Calculated properties

monoclinic La2RhAgIn intermetallic in P21/m was studied in r²SCAN, where its DOS at EF equals 0.67 per eV per atom. monoclinic Ta3Nb2Mo intermetallic in P21/m was studied in r²SCAN, where its DOS at EF equals 1.00 per eV per atom. monoclinic MgGa4O7 (magnesium gallium oxide) in C2/c was studied in r²SCAN, where its Vzz(Mg) equals -0.61 ×10²¹ V/m², its (Vxx − Vyy)/Vzz at the Mg site equals 0.68, its Mg quadrupolar coupling constant CQ (absolute value) equals 2.93 MHz and its highest ν_NQR(Mg) equals 0.817 MHz. Tl2MgHgI6 in R3 was studied in r2SCAN+rVV10, where its Vzz(Mg) equals 1.06 ×10²¹ V/m², its (Vxx − Vyy)/Vzz at the Mg site equals 0.00, its Mg quadrupolar coupling constant CQ (absolute value) equals 5.08 MHz and its highest ν_NQR(Mg) equals 1.52 MHz. Within r²SCAN, Pd12InSb3 in P4/mmm is found to have a spectral extent of optical hyperbolicity of 0.00 eV and a mean interband ε″ (800–2500 nm) of 36. orthorhombic Y2Zn3Si (yttrium zinc silicide) in Pmm2 was studied in r²SCAN, where its Im ε_inter at ħω = 0.5 eV equals 50, its Im ε_inter at ħω = 0.75 eV equals 45, its Im ε_inter at ħω = 1 eV equals 23, its Im ε_inter at ħω = 1.25 eV equals 21, its Im ε_inter at ħω = 1.5 eV equals 16 and its Im ε_inter at ħω = 2 eV equals 9.9. orthorhombic FeAl2TeO8 in Cmmm was studied in HSE06, where its computed direct band gap equals 2.99 eV and its computed band gap including spin-orbit coupling equals 2.94 eV. monoclinic Sr3Pd4Sn4 intermetallic in C2/m was studied in r²SCAN, where its computed band-gap energy equals 0.00 eV. Ru2GaGe in P4/mmm was studied in r²SCAN, where its mean interband ε″ (800–2500 nm) equals 6.0. Within r²SCAN, orthorhombic Nb2Ni3Zn intermetallic in Fmmm is found to have a dNN(Ni–Zn) of 2.41 Å and a nearest-neighbour Nb–Nb distance of 2.57 Å. Within r2SCAN+U, triclinic MgCr2Sb2(PO4)4 in P-1 is found to have an average Mg Bader charge of 1.78 e, an average Cr Bader charge of 1.56 e, an average Sb Bader charge of 2.10 e, an average P Bader charge of 3.86 e and an average O Bader charge of -1.53 e. cubic Fr2KScBr6 (francium potassium scandium bromide) in Fm-3m was studied in r2SCAN+rVV10, where its number of electrons in occupied 3p states per K atom equals 6.0, its occupied K 3p band centre relative to the VBM equals -11.70 eV, its number of electrons in occupied 3d states per Sc atom equals 1.5, its number of electrons in occupied 4p states per Br atom equals 5.6 and its occupied Br 4p band centre relative to the VBM equals -1.11 eV. rhombohedral Cs2BaOs3O12 (cesium barium osmium oxide) in R-3m was studied in r²SCAN, where its dNN(Os–O) equals 1.77 Å, its dNN(Ba–O) equals 2.78 Å and its dNN(Cs–O) equals 3.00 Å. hexagonal Ca3In5Br12 (calcium indium bromide) in P-62m was studied in r2SCAN+rVV10, where its Vzz(Ca) equals -0.79 ×10²¹ V/m², its (Vxx − Vyy)/Vzz at the Ca site equals 0.11, its Ca quadrupolar coupling constant CQ (absolute value) equals 0.784 MHz and its highest ν_NQR(Ca) equals 0.168 MHz. Within r²SCAN, Ba7Sr4Ca in C2/m is found to have an elastic tensor component C46 of 3.9 GPa. orthorhombic Sr2BiVO6 (strontium bismuth vanadium oxide) in Cmc21 was studied in r²SCAN, where its average Bader volume of Sr equals 17.2 Å³, its average Bader volume of Bi equals 21.8 Å³, its average Bader volume of V equals 7.7 Å³ and its average Bader volume of O equals 16.9 Å³.